## reaction AlH3(N(CH3)3)* → AlH2(N(CH3)3)* + H* on Ru(0001) precovered with 2.5 acac per nm², 1.59 nm² cell, acac: acetylacetonate
rev-vdW-DF2 results
remark: this method missed its lab check on clean surfaces' barriers
forward activation barrier from the adsorbed reactant: 0.31 eV
TS energy vs. gas-phase reactant: -2.94 eV

## CF<sub>2</sub>CCHCCF* → CCCHCCF<sub>2</sub>* + F* on Al/Cu-terminated θ-CuAl<sub>2</sub>(101)
r2SCAN+rVV10//rev-vdW-DF2 results
remark: the same calculation in rev-vdW-DF2 missed its lab check; the surface itself rearranges
forward activation barrier from the adsorbed reactant: 0.50 eV
TS energy vs. gas-phase reactant: -3.66 eV

## the reaction SiCl3OC(CH3)(CHC(CH3)(O))* → acac* + SiCl3* on Ni/Si-terminated NiSi(010) (axes b < a < c), acac: acetylacetonate
optB88-vdW//rev-vdW-DF2 results
remark: the same calculation in rev-vdW-DF2 missed its lab check; a lower, chelated state may have been missed; the path may rise further; only an estimate, as no saddle converged
forward activation barrier from the adsorbed reactant: 0.47 eV

## cyclo[CH(O)CHCHCH<sub>2</sub>CHCH]* → cyclo[CH(O)CHCHCHCHCH]* + H* on Rh(100)
r2SCAN+rVV10//rev-vdW-DF2 results
remark: the same calculation in rev-vdW-DF2 missed its lab check
forward activation barrier from the adsorbed reactant: 0.50 eV

## reaction Ir(Me-amd)(CO)2* → Ir(Me-amd)(CO)* + CO* on Ir(111) precovered with 7.4 Si per nm², 1.61 nm² cell, Me-amd: N,N'-dimethylacetamidinate
optB88-vdW//rev-vdW-DF2 results
remark: the same calculation in rev-vdW-DF2 missed its lab check on clean surfaces' barriers; the surface itself rearranges; the barrier may be far too high, as the path may not begin at the reactant's lowest pose
forward activation barrier from the adsorbed reactant: 1.88 eV

## reaction Ru(EtCp)2* → Ru(EtCp)* + (EtCp)* on Al-terminated RuAl(100) precovered with 4.3 C2H5 per nm², 1.61 nm² cell
RPBE//rev-vdW-DF2 results
remark: the saddle has no imaginary mode on a rigid slab; DFT didn't follow the whole path; the reactant is unbound in this method, so this means little
forward activation barrier from the adsorbed reactant: 2.96 eV

## SiH<sub>2</sub>SiH<sub>2</sub>(ad) → 2 SiH<sub>2</sub>(ad) on Si-terminated Mo<sub>3</sub>Si(110), precovered with 5.9 O per nm², 1.35 nm² cell
RPBE//rev-vdW-DF2 results
remark: an adsorbate has partly split; the saddle has no imaginary mode on a rigid slab; the layer rearranges into a higher form than its reference, and a lower one may exist
forward activation barrier from the adsorbed reactant: 0.37 eV

## Si<sub>3</sub>H<sub>8</sub>* dissociating to SiH<sub>3</sub>SiH<sub>2</sub>SiH<sub>2</sub>* + H* on Co/Si-terminated CoSi(100) at 2.6 acac/nm², 1.56 nm² cell, acac: acetylacetonate
optB88-vdW//rev-vdW-DF2 results
remark: the same calculation in rev-vdW-DF2 missed its lab check on clean surfaces' barriers; an adsorbate has partly split; it may split as it lands
forward activation barrier from the adsorbed reactant: 0.57 eV

## reaction tmeda* → CH3N(CH2)CH2CH2N(CH3)CH3* + H* on Al-terminated NiAl(100), tmeda: tetramethylethylenediamine
r2SCAN+rVV10//rev-vdW-DF2 results
remark: the same calculation in rev-vdW-DF2 missed its lab check
forward activation barrier from the adsorbed reactant: 1.26 eV
TS energy vs. gas-phase reactant: -0.62 eV

## the reaction CH2C(CH2)NH* → CH2C(CH2)N* + H* on Hf/N-terminated HfN(100)
RPBE//rev-vdW-DF2 results
forward activation barrier from the adsorbed reactant: 1.62 eV

## decomposition of surface-bound N<sub>2</sub>H<sub>4</sub> to surface-bound NH<sub>2</sub>NH and H on Mo(321) with 1.2 coadsorbed C<sub>6</sub>H<sub>6</sub> per nm², 1.67 nm² cell
rev-vdW-DF2 results
remark: this method missed its lab check on clean surfaces' barriers
forward activation barrier from the adsorbed reactant: 0.53 eV
reverse reaction barrier with respect to separately adsorbed products: 1.70 eV

## the reaction MoOCl4* → MoCl4* + O* on Si-terminated tetragonal MoSi2(112) precovered with 7.3 H per nm², 1.24 nm² cell
rev-vdW-DF2 results
remark: this method missed its lab check on clean surfaces' barriers; the layer rearranges into a higher form than its reference, and a lower one may exist; the barrier may be too high, as the path starts above the reactants' lowest state; the surface itself rearranges
forward activation barrier from the adsorbed reactant: 1.17 eV

## *SiI<sub>4</sub> → *SiI<sub>3</sub> + *I on the Co/Si-terminated CoSi<sub>2</sub>(110) facet
rev-vdW-DF2 results
remark: this method missed its lab check
forward activation barrier from the adsorbed reactant: 0.05 eV
TS energy vs. gas-phase reactant: -1.21 eV

## AlCl<sub>2</sub>* → AlCl* + Cl* step on Al-terminated D0₂₃-ZrAl<sub>3</sub>(110)
rev-vdW-DF2 results
remark: this method missed its lab check
forward activation barrier from the adsorbed reactant: 0.26 eV

## decomposition of adsorbed CHOH to adsorbed HCO and adsorbed H on silicon-terminated HfSi(210) (indexed with b < c < a)
optB88-vdW//rev-vdW-DF2 results
remark: the same calculation in rev-vdW-DF2 missed its lab check
forward activation barrier from the adsorbed reactant: 0.79 eV

## the reaction Si2Cl6* → 2 SiCl3* on Si-terminated NiSi2(111) precovered with 5.2 CH2CHCH2 per nm², 1.15 nm² cell
rev-vdW-DF2 results
remark: this method missed its lab check on clean surfaces' barriers; the surface itself rearranges; the layer has a lower arrangement that the search missed; the barrier may be too high, as the path starts above the reactants' lowest state; the layer rearranges into a higher form than its reference, and a lower one may exist; the search may have missed a lower arrangement of the layer; the barrier may be too low, as DFT didn't follow the whole path
forward activation barrier from the adsorbed reactant: 6.43 eV

## the reaction SiHF2* → SiF2* + H* on Si/Ti-terminated Ti5Si3(0001)
rev-vdW-DF2 results
remark: this method missed its lab check; the program warned about an electronic state
forward activation barrier from the adsorbed reactant: 0.33 eV

## Al(C<sub>2</sub>H<sub>5</sub>)<sub>3</sub>Cl* → Al(C<sub>2</sub>H<sub>5</sub>)<sub>3</sub>* + Cl* on η2-CuAl(001) (Al/Cu-terminated, axis convention b < c < a)
rev-vdW-DF2 results
remark: this method missed its lab check; only an estimate, as no saddle converged
forward activation barrier from the adsorbed reactant: 0.78 eV